substitutional zinc (Zn_Hf) near the interface in an amorphous HfO2-on-InGa3Zn2O8 stack, both layers amorphous, 1.0 Å into the amorphous HfO2 from interface 1, at a site bonded to 5 O by TASK (remark: one site in one model; the glass itself may hold the carrier; involves a charge at which the stack's own anions bond to each other; not converged with the cell's size; the same calculation in HSE06 missed its lab check) → transition level above valence band of amorphous InGa3Zn2O8 (0/-2) 0.99 eV